First-principles data

- amorphous SiO2 with 4.1 OH per nm², band of the C-C stretch of CH3 bonded to C (mixed with the C-C stretch of CH2 bonded to C and Si; one mode per cell) at the reacting site before the step O-H* + O-Si(nPr)Cl2* → (O)2Si(nPr)Cl* + HCl (earlier: Si(nPr)Cl3 binds at O-H and loses Cl as HCl), 1.5 nm² cell: GGA-PBEsol (remark: one small patch, and a learned potential made the glass) mean bond length ⟨r⟩ of the stretching bonds 1.521 angstrom
- GaAs (gallium(III) arsenide), tellurium–vacancy defect pair (Te_As–Va_Ga), charge 0, spin 1, about C3v symmetry, nucleus: Ga with 4 As at 2.45 to 2.46 Å, 4.82 Å from the atom with the most spin, mean of 6 alike: r²SCAN on HSE06 geometries (remark: the ground state is unsure; probably depends on the cell's size; the isotropic part lacks core polarization; in a test radical the isotropic part was over 25% off the all-electron value) ⁶⁹Ga isotropic hyperfine coupling -5.61 MHz, axial hyperfine coupling constant b of ⁶⁹Ga (with A∥ = a + 2b) 0.20 MHz
- reaction SiH3Cl* → SiH3* + Cl* on Si-terminated CoSi2(111) precovered with 9.9 Cl per nm², periodic surface cell of 1.12 square nanometres: r²SCAN+rVV10//rev-vdW-DF2 (remark: the same calculation in rev-vdW-DF2 missed its lab check on clean surfaces' barriers; the surface itself rearranges; the layer has a lower arrangement that the search missed; the saddle has no imaginary mode on a rigid slab; the layer rearranges into a higher form than its reference, and a lower one may exist; may include a further rebuilding of the surface; DFT didn't follow the whole path) Ea from the adsorbed reactant 3.31 eV
- (01-12) surface of InF3, ligand transfer F* + SiCl(CH3)3 → Cl* + SiF(CH3)3, which hands Cl to a top In atom (originally bonded to 6 F), in-plane supercell area: 1.17 nm2: HSE06-D3(BJ)//r²SCAN+rVV10 (remark: not checked against measurements) most strongly bound state energy found, relative to the isolated reactants -1.39 eV, reaction energy from the deepest bound state found to the separated products 0.65 eV
- (-111) surface of HfF4, reaction Hf* + 4 F* + Al(CH3)3(g) → Hf vacancy + HfF3(CH3)(g) + AlF(CH3)2(g) at a top Hf atom (originally bonded to 6 F), in-plane supercell area: 1.78 nm2: rev-vdW-DF2//r²SCAN+rVV10 (remark: r2SCAN+rVV10 missed its lab check on which materials etch) net reaction energy per atom removed 2.45 eV
- reactant complex of the gas-phase protolysis Mo((CH3)3CN)2Cl2 + CH3OH → Mo((CH3)3CN)2(CH3O)Cl + HCl, 2S+1 = 1: ωB97X-D3(BJ) S_rel (298 K, 1 bar, separated reactants as zero) -167.9 J/(mol K), sum of Hirshfeld charges on the atoms of the first reactant -0.14 e
- Sc at the Σ3 (110) twist grain boundary in bcc Mo, substituting for Mo, 2.37 solute atoms per nm²: r²SCAN (remark: the solute's site lies off the boundary plane; the solute changed the boundary's structure) d_min(Sc-Mo) 2.71 angstrom, Bader-analysis charge state of the scandium solute (negative = electrons gained) 1.35 e, change in grain boundary normal expansion with respect to the clean boundary 0.05 angstrom
- [Ba(NO3)(OH)(H2O)7](aq), roughly tricapped trigonal prismatic, singlet, ligand bound by 1 O; ligand, in any protonation state: nitrate: B3LYP-D4/C-PCM with no outer waters O-H bond distance (most positive H) 0.970 angstrom, E_ZPE 510.6 kJ mol⁻¹, coordination number of Ba 9
- TiSi2O6 with an amorphous structure, one Ar atom, most stable site in a single supercell, center 3.07 Å from the nearest unperturbed host atom, shortest guest–host distance d(Ar–O) = 3.14 Å: r²SCAN on r²SCAN+rVV10 geometries (remark: not checked against measurements; a learned potential made the glass) E_sol (vs. free gas, < 0 if bound) -0.06 eV
- In-Ga-Zn oxide (amorphous, 2:1:1 metal atomic ratio), Ga atom (with a share of the trapped electrons; neighbours O at 1.88, 2.01, 2.02 and 2.04 Å; nearest metal Ga at 2.64 Å; 1.94 Å from the defect) at an O vacancy with one H 2.1 Å away (charge -1; as H on metal; the missing O was bonded to 2 Ga and 1 Zn; the metals nearest to the vacant site are Ga at 1.6 Å, Zn at 1.9 Å, Ga at 1.9 Å, Ga at 2.7 Å and Zn at 3.4 Å): r²SCAN (remark: not checked against measurements; a learned potential made the glass; it may ionize in a larger cell; metals trap two of the electrons, and in HSE06 such forms are almost never as stable as charge +1; without the cell's charged background, about 0.2 eV higher per unit of positive charge; with the core hole its sign may differ) initial-state gallium 1s core-electron binding energy minus its mean value in the film without defects 0.33 eV, change in the atom's initial-state Ga 1s binding energy on introducing the defect 0.10 eV
- the transition state for diffusion of F into the Ni/Si-terminated NiSi(010) surface, axes b < a < c, the most weakly bound atom of an adsorbed layer of 5.2 F atoms/nm² (3 per cell), with the others left on the surface, between its most stable site on the surface and that up to 2.15 Å deep: rev-vdW-DF2 (remark: the saddle leads to a state with a displaced host atom) height h of F above the top atoms of the bare surface -1.75 angstrom, F–Si NN distance 1.70 angstrom, minimum separation between this F and the remaining F adatoms 4.51 angstrom, F Bader charge -0.91 e
- clean monoclinic HfO2(-111) surface, surface Hf atom (bonded to 6 O, and to C of the adsorbate; 0.7 Å below the adsorbate-free surface's top heavy atom) beside the adsorbed product of the step GaEt3 → GaEt2* + Et*, areal coverage of 0.76 per square nanometer: r²SCAN+rVV10 (remark: the product may have lower forms) minimum bond distance r_min(Hf–O) 2.11 angstrom, distance from Hf to its farthest bonded O neighbor 2.32 angstrom, d(Hf–C_ads) 2.26 angstrom
- HF2⁻-induced splitting of ScCl2(H2O)-OSc(OH)2(H2O) (Sc2O3 model cluster) at its Sc–O bond under aqueous conditions, 3 additional explicit waters, etchant concentration 1 mol/L, via initial coordination of the entering group to the metal: PBE0-D3(BJ)/SMD//B3LYP-D4 (remark: this method missed its lab check; includes the metal's uptake of water; the metal may hold too few waters; forms with a further bridge, which can be much lower, were left out) Gibbs free energy of association of the separated reactants into the reactant complex at 25 °C -88.1 kJ mol⁻¹, ΔG‡(TS1) vs. separated reactants (Sc–F formation, 25 °C) -58.5 kJ mol⁻¹, G_rel of the 1st intermediate (intact bond, new metal-bound group other than H2O, T = 25 °C, referenced to separated reactants) -115.3 kJ mol⁻¹, Gibbs free energy of TS2 (Sc–F bond formation) relative to the separated reactants at 25 °C -90.4 kJ mol⁻¹, Gibbs free energy of the second intermediate (bond intact, new non-water ligand on the metal) relative to the separated reactants at 25 °C -137.4 kJ mol⁻¹, Gibbs free energy of TS3 (2 H transfers) relative to the separated reactants at 25 °C -106.2 kJ mol⁻¹
- a-Al2O3 surface at a coverage of 7.2 F nm⁻², etch step *AlF2 + *O + HF(g) + HF(g) → *AlF2-F + *O-H + HF(g) (HF splitting its H-F bond over AlF2 and O, with a second HF as the proton's relay), initial bonded neighbors of the site's Al atom: F 1.65 Å, F 1.72 Å, O 1.79 Å, O 1.82 Å, 1.11 nm² slab cell: RPBE//r²SCAN+rVV10 (remark: not checked against measurements; one patch of a glass that a learned potential made; one site of one small amorphous model; the surface is metastable, as it has a lower form) coadsorption energy E_coads of both reactant molecules (negative = bound) -1.22 eV, overall reaction energy (isolated reactants to isolated products) 0.21 eV, energy change on forming the adsorbed products from the separated reactants -0.22 eV
- Cu(111) (clean surface), Si atom (bonded to 2 O and 2 C) of intact adsorbed SiMe2(OMe)2, areal coverage of 1.14 per square nanometer: r²SCAN ΔSCF on r²SCAN+rVV10 geometries (remark: its lab check passed, but had no case like this; the hole is probably overscreened in this small cell) Si 2p3/2 binding energy (referenced to the Fermi level, calibrated to one measured line) 102.31 eV
- bare anatase TiO2(101), reaction NH3 → NH2* + H* (dissociative adsorption), 1.16 nm² cell: r²SCAN+rVV10 (remark: charges from the smooth valence density) Bader charge on the reacting Ti atom in the transition state 2.31 e, Bader charge on the reacting O atom in the transition state -1.27 e, Bader charge on the reacting N atom in the transition state -1.36 e, Bader charge on the reacting H atom in the transition state 0.66 e
- In-Ga-Zn oxide (amorphous, 2:3:1 metal atomic ratio), O atom (bonded to 2 In, 1 Ga and 1 Zn; 3.17 Å from the defect) at an O vacancy with one H 4.2 Å away (charge -1; as H on metal; the missing O was bonded to 2 In and 2 Ga; the metals nearest to the vacant site are In at 1.6 Å, Zn at 1.8 Å, Ga at 1.9 Å, Ga at 3.1 Å and Ga at 3.6 Å): LAK on r²SCAN geometries (remark: such values missed their lab check; a learned potential made the glass; it may ionize in a larger cell; metals trap two of the electrons, and in HSE06 such forms are almost never as stable as charge +1) ¹⁷O C_Q -2.42 MHz
- gas-phase insertion MoCp2Cl2 + SiCl2 → Mo(SiCl3)Cp2Cl: transition-state theory with Eckart tunneling on ωB97M-V//ωB97X-D3(BJ) (remark: this method missed its lab check on rates; spin-contaminated; may be far slower at low pressure) log₁₀[k∞(100 °C)/(cm³ molec⁻¹ s⁻¹)] -17.9, log₁₀[k∞(200 °C)/(cm³ molec⁻¹ s⁻¹)] -17.6, log₁₀[k∞(300 °C)/(cm³ molec⁻¹ s⁻¹)] -17.4, log₁₀[k∞(400 °C)/(cm³ molec⁻¹ s⁻¹)] -17.2
- bare Ru(0001), band of the C-H stretch of CH2 bonded to C and two Ru (the lower in wavenumber of 2 such; 2 modes per cell) at the reacting site after the step Et* → CH2=CH2* + H* (earlier: Et is adsorbed alone), 1.0 nm² cell: rev-vdW-DF2 (remark: such values missed their lab check in r2SCAN+rVV10; the product may have lower forms) intensity-weighted mean harmonic frequency 2434 1/cm
- In-Zn-O in the amorphous phase (In:Zn at. ratio 5:1), O atom (neighbours In at 2.03 Å (which has 5 O), In at 2.06 Å (5 O), In at 2.12 Å (5 O)), defect-free, melt-quenched sample 5: r²SCAN (remark: not checked against measurements; a learned potential made the glass) initial-state oxygen 1s core-electron binding energy minus its mean value in the film without defects -0.17 eV
- a-InGaZnO4 obtained at a quenching rate of 3 K ps⁻¹, In atom (bonded to 6 O; 3.08 Å from the defect) at an O vacancy with one H 2.2 Å away (charge -1; as H on metal; the missing O was bonded to 1 In, 1 Ga and 2 Zn; the metals nearest to the vacant site are Ga at 1.7 Å, Zn at 1.8 Å, Zn at 2.3 Å, In at 2.4 Å and Zn at 2.9 Å): HSE06 on r²SCAN geometries (remark: such values missed their lab check, which had only other elements; a learned potential made the glass; metals trap two of the electrons, and in HSE06 such forms are almost never as stable as charge +1) quadrupole coupling constant C_Q of ¹¹⁵In 107 MHz
- zinc-blende Si0.5Ge0.5, mercury incorporated on the silicon sublattice, an ordered alloy, charge +1, spin 3/2, about Td symmetry, nucleus: Hg with 4 Ge at 2.59 to 2.60 Å, part of the defect and with the most spin: r²SCAN on HSE06 geometries (remark: the ground state is unsure; probably depends on the cell's size; sensitive to the k-mesh) local spin population from Voronoi analysis 0.289 electrons
- O vacancy with Mg in place of Hf beside it near the interface of amorphous HfO2 on amorphous SiO2, a-HfO2 side of interface 1, d = 1.2 Å: TASK (remark: one site in one model; a metastable level in HSE06; a nearby site is lower; a lower state of another sort isn't counted; the same calculation in HSE06 missed its lab check) -1/-2 trap level above the valence band edge of amorphous HfO2 4.29 eV
- single copper adatom on Al(111) whose surface layer is a quarter Ni: transition-state theory on RPBE (remark: not checked against measurements; the adatom is only metastable, as it can enter the surface; the search for paths was incomplete; a lower route may have been missed; a lower site may have been missed; the adatom is metastable, as it's lower once it enters or rearranges the surface; the clean slab's structure differs between functionals; the added element's arrangement is assumed; the prefactor is assumed, and may be tenfold off) adatom hop rate per path along the second-easiest diffusion direction at 25 °C 3.9e-14 s⁻¹, adatom hop rate per path along the second-easiest diffusion direction at 100 °C 9e-09 s⁻¹, adatom hop rate per path along the second-easiest diffusion direction at 250 °C 0.013 s⁻¹, adatom hop rate per path along the second-easiest diffusion direction at 400 °C 35 s⁻¹
- deposition of HfSi(s) from HfBr4(g) and 3 SiH3N(CH3)2(g), releasing 3 HN(CH3)2(g), 2 SiBr2(g) and 3 H2(g): RPBE//rev-vdW-DF2 (remark: this method missed its lab check, putting depositions too far uphill) reaction energy without zero-point or thermal corrections 3.86 eV, reaction free energy at 200 °C with each gas at 1 bar 1.47 eV, reaction free energy at 300 °C with each gas at 1 bar 0.97 eV, reaction free energy at 400 °C with each gas at 1 bar 0.48 eV
- amorphous Ta2O5 bearing 4.7 OH groups per square nanometer, C atom (bonded to 3 H and O) of intact adsorbed MeOH, areal coverage of 0.79 per square nanometer: HSE06 ΔSCF on r²SCAN+rVV10 geometries (remark: not checked against measurements; one small patch, and a learned potential made the glass; the surface is metastable, as it has a lower form) C 1s XPS chemical shift from C bound to 3 H and one O in gaseous methanol -0.84 eV
- OH/H-terminated AlN(10-10) (one OH per surface Al, one H per surface N), etch step *Al + *OH + HF(g) + HF(g) → *Al-F + HF(g) + H2O(g) (HF turning OH into H2O, with a second HF as the proton's relay), lateral cell size: 0.93 nm²: r²SCAN+rVV10 (remark: the surface is metastable, as it has a lower form) Al-F distance at the transition state (a bond that the reaction forms) 2.58 Å, F-H distance at the transition state (a bond that the reaction forms) 1.17 Å, O-H distance at the transition state (a bond that the reaction forms) 1.04 Å, transition-state F-H bond length, shorter of the two bonds broken 1.10 angstrom, F-H bond length at the saddle point, longer of two broken bonds 1.40 angstrom, oxygen–aluminum separation in the transition state for the bond that breaks 1.83 angstrom
- reaction Al(dmap)(CH3)2* → Al(dmap)(CH3)* + CH3* on Al-terminated Ni2Al3(10-11), dmap: 1-dimethylamino-2-propoxide: r²SCAN+rVV10//rev-vdW-DF2 (remark: this method puts whole depositions too far uphill) reaction energy for separately adsorbed reactants and products -0.80 eV
- cubic ordered Ga0.25Al0.75P in P-43m, tungsten incorporated on the aluminum sublattice, ordered phase of the alloy: DD-RSH-CAM minimum stable charge state -1 e
- the gas-phase dissociation BH2(NiPr2) → BH(NiPr2) + H: B2GP-PLYP-D3(BJ)//ωB97X-D3(BJ) (remark: not checked against measurements) bond dissociation energy at 0 K 4.43 eV
- interstitial B near the interface of HfO2/SiO2 on Si(001) (model 2), 0.0 Å into the amorphous SiO2 from interface 3, the second interface of SiO2 with HfO2, bonded to 2 O at charge +3, bonded to 2 Hf + 1 O at charge -1: r²SCAN (remark: one site in one model; includes a wider rearrangement of the stack; the defect moves or rebonds away from this site; not converged with the cell's size; its depth differs with its charge; the same calculation in HSE06 missed its lab check) effective U for charge state +2 -1.58 eV, effective U for charge state +1 4.71 eV
- ZnO (zinc(II) oxide), silver–tin defect pair (Ag_Zn–Sn_Zn), charge +2, spin 1/2, about C1 symmetry, nucleus: O with 2 Zn at 1.95 to 1.99 Å, 1 Ag at 2.08 Å and 1 Sn at 2.15 Å, 2.08 Å from the atom with the most spin: r²SCAN on HSE06 geometries (remark: in a test radical the isotropic part was over 25% off the all-electron value) ¹⁷O isotropic hyperfine coupling constant -16.9 MHz, ¹⁷O dipolar hyperfine coupling T (A∥ = a_iso + 2T) -14.3 MHz